{"compound": "C₆SiTi₅", "space_group": "P31m, No. 157", "method": "revTPSS", "electronic DOS in a window of about ±0.4 eV centered on the Fermi energy [states/eV per atom]": 0.100}